crystal  system  theory  average Z*_Born(Ge) [e]  average Z*_Born(Zr) [e]  average Z*_Born(Ti) [e]  average Z*_Born(O) [e]
t-phase ZrO2 (space group P42/nmc) with 6.25 cation% Ge and 6.25 cation% Ti  fully relaxed, single Zr28Ge2Ti2O64 SQS  r²SCAN+rVV10  3.97  5.44  5.32  -2.67